Simulation summary

According to DFT-LDA, Au$_2$Cu$_7$Ti in C2/m (remark: doubtful: it includes the strain energy of another functional's geometry) has an alloy formation enthalpy from the C2/m parent compounds TiAu$_9$ and TiCu$_9$ of -1.369 meV atom⁻¹.